Simulation summary

- 4H-SiC (P6₃mc), complex formed by P on the C site and Sc on the Si site, on the quasi-cubic site of C and the quasi-cubic site of Si, net spin 1 μB at charge +1 and 0 μB at charge 0: DFT-r2SCAN (remark: such energies were too low in their lab check) vertical emission energy if radiative (electron capture at charge +1) 2.26 eV, vertical photoionization energy (hole release from charge +1) 0.35 eV